| formula | space group | functional | remark | result |
|---|---|---|---|---|
| Ni2Pt3O8 | C2/m, #12 | HSE06 | - | optical dielectric constant 5.99; optical refractive index 2.45; n_max − n_min 0.416; R (below Eg) 0.176; electronic contribution to the polarizability 21.9 Å³ per formula unit |
| Ba(BF4)F | Pmn21, #31 | r²SCAN | has imaginary modes | maximum polar LO phonon wavenumber 1245 cm⁻¹ |